First-principles data

Calculations on orthorhombic Ba2ZnS3 [Pnma, orthorhombic] (temperature: 300, mass of: Ba, mass: 40.0) with Boltzmann equation in r2SCAN+rVV10, with Ba's mass set to 40 yield an orientation-averaged phonon thermal conductivity at 300 K from the Boltzmann transport equation using r²SCAN and a modified mass for one element of 2.65 W/mK, a lattice thermal conductivity along the most conductive direction at 300 K (BTE, r2SCAN, atomic mass of one element changed) of 3.26 W/mK, a κ_lat along the lowest-conductivity axis (T = 300 K, BTE, r²SCAN, mass of one atomic species changed) of 2.21 W/mK, a ratio of κph along the most conductive direction to that along the least conductive at 300 K with one element assigned a different mass (Boltzmann transport, r²SCAN meta-GGA) of 1.48, a direction-averaged κL at 300 K without isotope scattering (r2SCAN phonon BTE, modified atomic mass for one element) of 2.68 W/mK and a mean relative phonon linewidth at 300 K (BTE, r2SCAN, one element's mass changed) of 1.76 %.
With r2SCAN, of the electrons alone, at long wavelengths, we obtain for triclinic Zr7O11N2 [P1, triclinic] a birefringence of 0.023 and a RI of 2.353.
With r²SCAN, we obtain for orthorhombic Hf2Pd2Au [Cmcm, orthorhombic] a B0 of 163 GPa.
With r²SCAN, we obtain for trigonal Y2ZrN3 [P-3m1, trigonal] an e-ph-limited resistivity at 300 K, minimised over current direction of 17.89 uOhm cm.
With r²SCAN, we obtain for monoclinic Cu4GeS4 [P2_1/c, monoclinic] a ΔEf of -0.33 eV atom⁻¹.
With HSE, we obtain for BaHfSi3O9 [P-6c2] a theoretical lowest direct bandgap of 6.67 eV and a theoretical band-gap energy (incl. SOC) of 6.48 eV.
Calculations on TlLaS2 [R-3m] with r²SCAN yield a phonon thermal conductivity κph in the direction where it is highest, from the Boltzmann equation with r2SCAN at 300 K of 1.68 W/mK.
Calculations on tetragonal MgZnGe2As4 [I-4, tetragonal] with ensemble Monte Carlo (on r2SCAN's valleys corrected by HSE06) yield an electron velocity roll-off from the peak field Ep to 2E_p of 0.00 %, a peak electron drift velocity of 1.14 10⁷ cm/s, a field required for 90% of maximum electron velocity of 2.9 kV/cm, an electron mobility parallel to the electric field (Monte Carlo) of 5900 cm²/Vs, an average electron energy at 100 kV/cm of 0.511 eV and an electron ⟨v⟩ over the first 50 nm travelled at F = 100 kV/cm of 2.95 10⁷ cm/s.
With GGA-PBEsol, we obtain for the (102) facet of tetragonal CaCu2Si2 [I4/mmm, tetragonal] a surface energy per unit area of 1.34 J/m².
Calculations on tetragonal Hg2SnSiP4 [I-4, tetragonal] with HSE06, on the structure from r2SCANh yield an ion-clamped dielectric constant from the HSE06 hybrid functional of 11.58.
With HSE, we obtain for Ca2ScNbO6 [P21/c] a phonon thermal conductivity κph at 300 K in the best heat-conducting direction, calculated with HSE06 of 5.06 W/mK.
With GGA-PBEsol, we obtain for tetragonal Zr4CuP [P4/mcc, tetragonal] a mass per unit volume of 6.97 g cm⁻³, an energy relative to competing phases of 61 meV per atom and a density of states at the Fermi energy of 0.94 per eV per atom.